rev-vdW-DF2 predicts that the band of the bend of OH bonded to two Al (the 3rd highest in wavenumber of 3 such; one mode per cell) at the reacting site after the step O-H* + SiMe3(NMe2) → O-SiMe3* + HNMe2 on hydroxylated α-Al2O3(0001), with 15.3 bridging OH per nm² (1.4 nm² cell) (remark: not checked against measurements; the product may have lower forms; less sure, as it couples to atoms that were held) has an absolute IR intensity A per cell (E-field perpendicular to the surface) of 17 km/mol.